{"compound": "GeNBr", "space_group": "Pca2_1", "method": "r²SCAN with the gap of HSE06, with independent particles", "thin-film extinction coefficient (k) at λ = 193 nm": 0.72, "optical constant n of the film at a wavelength of 193 nm": 2.15}
{"compound": "K4Dy3BiS8", "space_group": "R-3m", "method": "r²SCAN with the gap of HSE06, with independent particles", "thin-film extinction coefficient (k) at λ = 193 nm": 1.25, "optical constant n of the film at a wavelength of 193 nm": 1.85}
{"compound": "copper tantalum oxide Cu3Ta7O19", "space_group": "P6_3/m", "method": "r²SCAN+U with the gap of HSE06, with independent particles", "thin-film extinction coefficient (k) at λ = 193 nm": 1.40, "optical constant n of the film at a wavelength of 193 nm": 2.30}
{"compound": "intermetallic Hf2Pt4InSn", "space_group": "P-3m1", "method": "r²SCAN, with independent particles", "thin-film extinction coefficient (k) at λ = 193 nm": 2.14, "optical constant n of the film at a wavelength of 193 nm": 1.83, "layer thickness d (OD = 3, λ = 193 nm) [nm]": 50}
{"compound": "GaVO4", "space_group": "P-1", "method": "r²SCAN with the gap of HSE06, with independent particles", "thin-film extinction coefficient (k) at λ = 193 nm": 1.13, "optical constant n of the film at a wavelength of 193 nm": 2.24}
{"compound": "TiAl3B8", "space_group": "P6/mmm", "method": "r²SCAN, with independent particles", "thin-film extinction coefficient (k) at λ = 193 nm": 2.17, "optical constant n of the film at a wavelength of 193 nm": 2.93, "layer thickness d (OD = 3, λ = 193 nm) [nm]": 46}
{"compound": "intermetallic TiTaPt4Zn2", "space_group": "P4/mmm", "method": "r²SCAN, with independent particles", "thin-film extinction coefficient (k) at λ = 193 nm": 2.14, "optical constant n of the film at a wavelength of 193 nm": 1.65, "layer thickness d (OD = 3, λ = 193 nm) [nm]": 50}
{"compound": "L21 ScAg2In", "method": "r²SCAN, with independent particles", "thin-film extinction coefficient (k) at λ = 193 nm": 1.64, "optical constant n of the film at a wavelength of 193 nm": 1.08, "layer thickness d (OD = 3, λ = 193 nm) [nm]": 69}
{"compound": "intermetallic Hf3ReRh2", "space_group": "P4/mmm", "method": "r²SCAN, with independent particles", "thin-film extinction coefficient (k) at λ = 193 nm": 2.68, "optical constant n of the film at a wavelength of 193 nm": 1.91, "layer thickness d (OD = 3, λ = 193 nm) [nm]": 39}
{"compound": "lanthanum palladium oxide La2Pd2O5", "space_group": "P4_2/m", "method": "r²SCAN with the gap of HSE06, with independent particles", "thin-film extinction coefficient (k) at λ = 193 nm": 0.98, "optical constant n of the film at a wavelength of 193 nm": 2.24}
{"compound": "LiCuFeSnS4", "space_group": "Pc", "method": "r²SCAN with the gap of HSE06, with independent particles", "thin-film extinction coefficient (k) at λ = 193 nm": 1.18, "optical constant n of the film at a wavelength of 193 nm": 2.32}
{"compound": "Mn4GeSi3", "space_group": "Pm", "method": "r²SCAN, with independent particles", "thin-film extinction coefficient (k) at λ = 193 nm": 2.65, "optical constant n of the film at a wavelength of 193 nm": 1.85, "layer thickness d (OD = 3, λ = 193 nm) [nm]": 40}
{"compound": "calcium bismuth oxide CaBi2O4", "space_group": "P-1", "method": "r²SCAN with the gap of HSE06, with independent particles", "thin-film extinction coefficient (k) at λ = 193 nm": 1.22, "optical constant n of the film at a wavelength of 193 nm": 2.22}
{"compound": "K2NaTe2I", "space_group": "P63/mmc", "method": "r²SCAN+rVV10 with the gap of HSE06, with independent particles", "thin-film extinction coefficient (k) at λ = 193 nm": 1.22, "optical constant n of the film at a wavelength of 193 nm": 1.88}
{"compound": "SrMg3GeN4", "space_group": "P4_2/m", "method": "r²SCAN with the gap of HSE06, with independent particles", "thin-film extinction coefficient (k) at λ = 193 nm": 1.02, "optical constant n of the film at a wavelength of 193 nm": 2.10}
{"compound": "tungsten iridium boride WIrB4", "space_group": "P-6m2", "method": "r²SCAN, with independent particles", "thin-film extinction coefficient (k) at λ = 193 nm": 1.88, "optical constant n of the film at a wavelength of 193 nm": 2.04, "layer thickness d (OD = 3, λ = 193 nm) [nm]": 56}